Calculated properties

When gaseous SeO2Cl2⁺ (doublet, cation of: dichlorodioxoselenium) is calculated with ωB97X-D3(BJ), the O–Se–O interatomic angle is 108 degrees.